Simulation summary

r2SCAN+rVV10 run on bare AlN (11-20) surface, reaction N2H4(g) → N2H3* + H* (dissociative adsorption; N2H3 goes to the Al atom and H to the N atom) at two bonded surface atoms (bare Al and bare N), computational cell spanning 1.07 nm^2 (remark: charges from the smooth valence density) finished: Bader charge QB (reacting Al, TS) = 2.40 e, Bader charge QB (reacting H, TS) = 0.47 e